{"formula": "Sc₂YN₃", "sg": "P3̄m1, No. 164", "case": "Sc monovacancy, in the growth regime where the defect forms most readily", "xc": "r2SCAN with HSE06 band edges", "remark": "further charges may be stable", "formation energy at the VBM for charge state +3 [eV]": 6.24, "formation energy at the VBM for charge state +2 [eV]": 6.58, "formation energy at the VBM for charge state +1 [eV]": 7.26, "formation energy at the VBM for charge state -3 [eV]": 7.67}